Simulation summary

HSEsol run on Mg3SeTe2 [Imm2] finished: theoretical band gap = 2.85 eV
PBEsol run on ordered In0.75Ga0.25Se [Cmmm] finished: theoretical band gap = 0.00 eV